Calculated properties

Q: What does LAK on r²SCAN geometries give for an O atom (bonded to 4 Ga at 1.89 to 2.28 Å) in amorphous indium gallium oxide with an atomic In:Ga ratio of 1:5 (defect-free, melt-quenched sample 4) (remark: such values missed their lab check; a learned potential made the glass)?
A: The ¹⁷O C_Q is -3.17 MHz.

Q: What does r²SCAN+rVV10 on r²SCAN geometries give for the recoil ejection of F from the surface of bare p(2×2) buckled-dimer (100) surface of germanium modified by adding 15.6 fluorine atoms per square nanometer (F recoil perpendicular to and away from the surface, outermost site, 1 F–Ge surface bond, cell area 1.28 nm², 0 K) (remark: the same calculation in r2SCAN missed its lab check on differences between elements' cohesive energies)?
A: The unrelaxed removal energy of neutral F (all atoms fixed) is 5.08 eV.

Task: estimate the rev-vdW-DF2 result for the band of the antisymmetric Si-O stretch of O bonded to two Si (one mode per cell) at the reacting site after the step Si-O-H* + HfCl4 → Si-O-HfCl3* + HCl (earlier: SiCl4 binds at O-H and loses Cl as HCl, then H2O replaces the grafted group's Cl with OH, releasing HCl (three times)) on OH-terminated α-cristobalite SiO₂(101) with 4.9 single Si-OH groups per nm² (slab model with a cell area of 1.6 nm²) (remark: not checked against measurements; the product may have lower forms).
Answer: out-of-plane IR intensity per cell 250 km/mol

Q: What does LDA on r²SCAN+rVV10 geometries give for the IrO₂/o-Hf₀.₅Zr₀.₅O₂/IrO₂ stack in short circuit ((001)-oriented Pca2_1 film, O-terminated (100) electrodes) (8 cation planes thick, ordered alloy, rutile IrO2 strained to fit the film, abrupt single-domain model, polarization counted from cubic fluorite, with 1/2 O added for each outermost cation at its top interface, polarized toward the top interface, reached by spontaneous reversal from the opposite polarity) (remark: not checked against measurements)?
A: The out-of-plane E-field in the film (negative if depolarizing) is -5.2 MV/cm.

Q: What does harmonic transition-state theory on rev-vdW-DF2 give for decomposition of adsorbed Zn(C₂H₅)₂ to adsorbed Zn(C₂H₅) and adsorbed C₂H₅ on Mo(110) with 10.7 preadsorbed F atoms per nm² (periodic surface cell of 1.12 square nanometres) (remark: this method missed its lab check on clean surfaces' barriers; the layer rearranges into a higher form than its reference, and a lower one may exist; an adsorbed state may be short-lived; the layer has a lower arrangement that the search missed; no saddle, as the path falls straight to the products; may be too fast, as any rise to the separated fragments isn't counted)?
A: The log10(kf/s⁻¹) at 200 °C is 9.9, the log10(kf/s⁻¹) at 300 °C is 10.3 and the log10(kf/s⁻¹) at 400 °C is 10.6.

Task: estimate the LAK on r²SCAN geometries result for an O atom (bonded to 4 Zn; 3.76 Å from the defect) at an O vacancy holding two H (charge +2; as one H on metal and a hydroxyl; the missing O was bonded to 4 Zn; nearest metals Zn at 1.9 Å, Zn at 2.0 Å, Zn at 2.2 Å, Zn at 2.4 Å and Zn at 2.7 Å) in amorphous indium zinc oxide with an atomic In:Zn ratio of 1:5 (remark: such values missed their lab check; a learned potential made the glass).
Answer: ¹⁷O C_Q -2.32 MHz

Q: What does DFT (r2SCAN) give for a Ga atom (bonded to 4 O; 3.48 Å from the defect) at interstitial H (charge -1; as H on metal; nearest metals Ga at 1.6 Å, In at 2.5 Å, In at 2.8 Å, In at 3.0 Å and Ga at 3.2 Å) in amorphous indium gallium oxide with an atomic In:Ga ratio of 2:1 (remark: such values missed their lab check; a learned potential made the glass; usually not the lowest form at this charge)?
A: The ⁷¹Ga C_Q is -20.8 MHz and the asymmetry parameter η of the electric field gradient tensor is 0.40.

Task: estimate the r²SCAN+rVV10 result for an O atom (in CH4AlO; bonded to H and Al, and to Hf of the surface; accepting an H bond from O, donating an H bond to O) of the adsorbed product of the step O-AlMe2* + H2O → O-AlMe(OH)* + CH4 (earlier: AlMe3 monomer binds at O-H and loses Me as CH4) on amorphous HfO₂ with 6.7 OH groups/nm² (at a coverage of 0.84/nm²) (remark: one small patch, and a learned potential made the glass; the product may have lower forms).
Answer: d(O–H) 0.97 Å, d(O–Al) 1.84 Å, O–Hf bond length to the surface 2.36 Å, H···acceptor distance of the hydrogen bond accepted from O 2.02 Å, r(H···O) as hydrogen-bond donor 2.28 Å and height z (z = 0 at the top heavy atom of the adsorbate-free surface) -2.2 Å

Task: estimate the DFT (r2SCAN) result for monoclinic (P21/c) HfO2 with Sc on 12.5% of the cation sites and compensating vacancies on 3.12% of the O sites (clamped to the polar phase's (001) plane at +2% biaxial strain, in its own lowest orientation, one quasi-random Hf28Sc4O62 cell) (remark: not checked against measurements).
Answer: total energy relative to the ferroelectric orthorhombic (Pca2_1) film -91.8 meV per formula unit

Q: What does HSE06-D3(BJ)//r²SCAN+rVV10 give for the etch step I2(g) → I (on the site's neighbour I) + I (on the site's neighbour Si), with the surface's Si-Si (the named bond) parted (the first reaction of I2 near the Si-Si chain bond of (*Si)(*SiH)SiI2; once the site has reacted with 1 HI) on Si(110) with a single hydrogen atom chemisorbed on each first-layer silicon atom (lateral cell size: 1.25 nm²) (remark: r2SCAN+rVV10 missed its lab check on barriers; a barrierless path may exist; a lower path may exist; another bond may react more easily)?
A: The reaction barrier measured from the adsorbed initial state is 1.23 eV, the barrier height relative to the separated reactants is 0.51 eV and the Ea,rev is 0.65 eV.

Task: estimate the LAK ΔSCF on r²SCAN geometries result for a hydroxyl's O at interstitial H (charge -1; with two electrons trapped on metals) in amorphous indium gallium oxide with an atomic In:Ga ratio of 3:1 (remark: a learned potential made the glass; without the cell's charged background, about 0.2 eV higher per unit of positive charge; most sites may ionize in a larger cell; some sites aren't minima in HSE06; some sites include a lasting rearrangement of the glass; most sites are probably less stable than at charge +1).
Answer: ΔBE(O 1s) vs. the defect-free film's O mean, avg. of the 4 sites bonded to 1 In + 1 Ga 0.81 eV

Task: estimate the LAK on r²SCAN geometries result for the F-43m ZnSe host with copper incorporated at 3.12% of the zinc lattice positions (6.9×10²⁰ cm⁻³) (periodically repeated neutral dopants, lattice constants fixed at the undoped r2SCAN values, no SOC) (remark: not checked against measurements; its carriers are neither clearly free nor bound; the valence band edge is ill-defined).
Answer: calculated mean energy of the minority-spin Cu d level in the gap (above the valence band edge) 0.120 eV, calculated bottom of the minority-spin Cu d level in the gap (above the valence band edge) -0.020 eV, calculated top of the minority-spin Cu d level in the gap (above the valence band edge) 0.260 eV, filling of the minority-spin Cu d level in the gap 71 % and share on Cu of the minority-spin Cu d level in the gap 47 %

Q: What does DFT (r2SCAN) give for the 10 O atoms (those within 4 Å of the defect) at interstitial H (charge -1; as H on metal; nearest metals Zn at 1.6 Å, In at 1.9 Å, Zn at 2.2 Å, In at 3.2 Å and In at 3.2 Å) in amorphous indium zinc oxide with an atomic In:Zn ratio of 1:1 (remark: not checked against measurements; a learned potential made the glass; usually not the lowest form at this charge; without the cell's charged background, about 0.2 eV higher per unit of positive charge)?
A: The average initial-state O 1s BE shift vs. the same atoms in the defect-free cell is -0.19 eV.

Q: What does rev-vdW-DF2 give for the reaction CH3CH2I* → C2H5* + I* on Ru(0001) precovered with 1.3 hfac per nm² (1.59 nm² cell, hfac: hexafluoroacetylacetonate) (remark: this method missed its lab check on clean surfaces' barriers; further bonds break past the saddle)?
A: The activation energy from the adsorbed reactant is 0.24 eV and the Ea,rev (from separately adsorbed products) is 1.76 eV.

Task: estimate the transition-state theory on ωB97M-V//r²SCAN+rVV10 result for the reaction O-H* + O-AlMe(OiPr)* → (O)2Al(OiPr)* + CH4 (later ligand exchange; following O-H* + AlMe2(OiPr) → O-AlMe(OiPr)* + CH4; the grafted Al is bonded to one O and one OH of the surface) on hydroxyl-terminated hexagonal La₂O₃(0001) with a surface OH density of 10.0 nm⁻² (1.20 nm² simulation cell) (remark: r2SCAN+rVV10 missed its lab check on barriers; may be largely strain).
Answer: log10(k/s⁻¹) at 100 °C -9.2, log10(k/s⁻¹) at 200 °C -4.5, log10(k/s⁻¹) at 300 °C -1.5 and log10(k/s⁻¹) at 400 °C 0.7

Task: estimate the r²SCAN+rVV10 result for the band of the O-H stretch of hydrogen-bonded OH bonded to Ga and In (one mode per cell) at the reacting site after the step O-H* + TiCl4 → O-TiCl3* + HCl on amorphous InGaZnO4 with 6.9 OH per nm² (1.2 nm² cell) (remark: one small patch, and a learned potential made the glass; the product may have lower forms).
Answer: d_avg of the bonds involved in the stretching mode 0.973 Å, interatomic force constant along the bond axis, from the Cartesian Hessian 44.2 eV/Å² and d(H···Cl) 2.28 Å

Q: What does DFT (r2SCAN) give for an N atom (bonded to 6 Ti at 1.97 to 2.46 Å; 2.1 Å from the defect's centre; 4.0 Å into the electrode from the electrode's other outer plane) at interstitial O (3.2 Å into the electrode from the electrode's outer plane) in a stack of non-crystalline HfO₂ confined between the (001) faces of two TiN electrodes (remark: one small model of the interface; the stack has a lower, rebuilt form)?
A: The q_Bader(N) in the ground state is -1.64 e.

Q: What does B3LYP-D4/C-PCM give for the wet-etch intermediate for aqueous cleavage of the Al-As bond in Al(OH)₂(H₂O)-AsH₂, a cluster model of AlAs, by water (3 further explicit waters, in pure water, hydrolysis; at this point: with the bond broken and no new group other than water on the metal)?
A: The interatomic distance r(Al-As) for the bond to the departing group is 4.284 Å.

Task: estimate the rev-vdW-DF2 result for the overall reaction TiCl₄(g) + 2 SiH₃CH₃(g) = TiSi₂(s) + 2 CH₄(g) + 4 HCl(g) (remark: this method missed its lab check, putting depositions too far uphill).
Answer: ZPE-uncorrected reaction energy (electronic energies only) 2.23 eV, Gibbs free energy of reaction at 200 °C and 1 bar partial pressure of each gas 0.70 eV, Gibbs free energy of reaction at 300 °C and 1 bar partial pressure of each gas 0.38 eV and Gibbs free energy of reaction at 400 °C and 1 bar partial pressure of each gas 0.05 eV

Task: estimate the optB88-vdW//rev-vdW-DF2 result for the reaction cyclo[C(CH3)(NCH3)N(CH3)Si]* → SiC(CH3)(NCH3)2* on Ni(111) (remark: not checked against measurements; a bond is so stretched that an adsorbate may be little more than its pieces).
Answer: ΔE_rxn (species adsorbed separately) 1.17 eV

Q: What does HSE06 on r²SCAN+rVV10 geometries give for antipolar orthorhombic (Pbca) HfO2 with uncompensated vacancies on 3.12% of the O sites (clamped to the polar phase's (111) plane at 0% biaxial strain, in its own lowest orientation, Hf32O62 cell) (remark: not checked against measurements)?
A: The total energy relative to the ferroelectric orthorhombic (Pca2_1) film is -14.7 meV per formula unit.

Task: estimate the r²SCAN+rVV10 result for a gain peak (mostly the umbrella of CH3 bonded to N) in the infrared difference spectrum (after less before, reacting groups only, field normal to the surface, 20 cm-1 line width) of the step SiMe3(NMe2) → SiMe3* + NMe2* on bare InP(110) surface (slab model with a cell area of 1.5 nm²) (remark: the product may have lower forms).
Answer: harmonic vibrational frequency 1438 cm-1

Task: estimate the r²SCAN+rVV10 result for (methylcyclopentadienyl)trimethylplatinum on pristine rhodium (111) (molecular adsorption, coverage 1.01 nm⁻²) (remark: partly dissociated, with a bond stretched by over 18%).
Answer: largest C-H bond length change upon adsorption 0.091 Å

Q: What does rev-vdW-DF2 give for an ordered monolayer of the carboxylic acid C7HF5O2 (R-COOH → RCOO* + ½ H2, R = pentafluorophenyl) on bare NiAl(110) surface (areal density 2.89 nm⁻², 1-molecule supercell) (remark: this kind of calculation missed its lab check; such changes were mostly too negative)?
A: The work function difference (coated minus uncoated) is -0.31 eV.

Q: What does r²SCAN ΔSCF on r²SCAN+rVV10 geometries give for a C atom (in C3H8O2Ti; bonded to 3 H and C; one of 2 alike) of the adsorbed product of the step (O)2Ti(OiPr)2* + H2O → (O)2Ti(OH)(OiPr)* + iPrOH (earlier: Ti(OiPr)4 binds at O-H and loses OiPr as iPrOH, then the grafted group loses OiPr as iPrOH to another O-H) on hydroxyl-covered anatase TiO₂(001) with a terminal OH density of 4.7 × 10¹⁴ cm⁻² (at a coverage of 0.78/nm²) (remark: its lab check passed, but had no case like this; the real surface's full reconstruction is left out; the product may have lower forms)?
A: The binding energy Eb of the carbon 1s level with respect to the vacuum level of the surface without adsorbates (calibrated to one measured line) is 289.80 eV.

Q: What does rev-vdW-DF2//r²SCAN+rVV10 give for the etch step *AlCl + HCl(g) → *AlCl-Cl + H (on 1 O) (HCl splitting its H-Cl bond) on chlorinated α-Al2O3(0001), with 5.1 terminal Cl and 5.1 bridging OH per nm² (1.37 nm² cell) (remark: not checked against measurements; a lower path may exist)?
A: The reaction barrier measured from the adsorbed initial state is 0.68 eV, the barrier height relative to the separated reactants is 0.49 eV, the Ea,rev is 0.52 eV and the overall activation energy (maximum energy increase from any state to any subsequent state) is 0.68 eV.

Q: What does G0W0@ωB97X-D3(BJ)//ωB97X-D3(BJ) give for gaseous SeO2F (name: fluorodioxoselenium) (remark: not checked against measurements)?
A: The ionization energy of occupied level 19, counted from the highest, degenerate levels grouped is 31.6 eV, the ionization energy of occupied level 20, counted from the highest, degenerate levels grouped is 32.8 eV, the ionization energy of occupied level 21, counted from the highest, degenerate levels grouped is 33.5 eV and the ionization energy of occupied level 22, counted from the highest, degenerate levels grouped is 38.3 eV.

Q: What does PBEsol ΔSCF on r²SCAN+rVV10 geometries give for a Cl atom (bonded to 3 F, and to O of the surface) of intact adsorbed ClF3 on bare monoclinic ZrO2(-111) (coverage 0.75 per nm²) (remark: not checked against measurements; at best metastable, as a reacted form is lower; less sure, as electrons probably drifted into a level that the hole pulls down)?
A: The EB(Cl 2p3/2) − EB(Cl 2p3/2 of Cl bonded to 3 F in gas-phase ClF₃) is -4.38 eV.

Task: estimate the LDA + Landauer transport result for the (101̄6)[12̄10] symmetric tilt GB in hcp Ti (remark: the same calculation in r2SCAN missed its lab check; its magnetic state is unsure).
Answer: specific resistance, ↑ spin channel only 4.31 fΩ m² and RA_↓ 4.31 fΩ m²

Q: What does RPBE//rev-vdW-DF2 give for adsorbed atomic H on Al/Rh-terminated, (110)-oriented RhAl predosed with Cl to a coverage of 5.9 × 10¹⁴ atoms/cm² (periodic surface cell of 1.01 square nanometres) (remark: the same calculation in rev-vdW-DF2 missed its lab check on clean surfaces)?
A: The energy of formation from H₂(g) is -0.17 eV and the ΔE_ads relative to the clean surface (positive = weaker adsorption) is 0.19 eV.

Q: What does r²SCAN on HSE06 geometries give for a substitutional Co atom in cubic diamond (carbon) (charge -1, spin 1, about C3v symmetry, nucleus: C with 4 C at 1.54 to 1.56 Å, 2.94 Å from the atom with the most spin, mean of 3 alike) (remark: in a test radical the isotropic part was over 25% off the all-electron value)?
A: The carbon-13 contact hyperfine coupling is 6.09 MHz and the ¹³C anisotropic hyperfine parameter b (A∥ = a + 2b) is 0.44 MHz.

Task: estimate the HSE06 ΔSCF on r²SCAN+rVV10 geometries result for an As atom (bonded to 3 H, and to Ga of the surface) of intact adsorbed AsH3 on bare GaAs(110) (coverage 0.74 per nm²) (remark: its lab check passed, but had no case like this).
Answer: XPS chemical shift of As 3d5/2 from the substrate component 2.43 eV